DFT results

formula, symmetry, system, functional, remark, surface formation energy [J/m^2]
Ca2Au2Pb, "P4/mbm, tetragonal", "(100) surface, 7.9 Å thick film", r2SCAN, doubtful: it includes the strain energy of another functional's geometry, 0.84
ordered Hf0.5Zr0.5C, "R-3m, rhombohedral", "(11-20) surface, 6.6 Å thick film", LDA, doubtful: it includes the strain energy of another functional's geometry, 3.77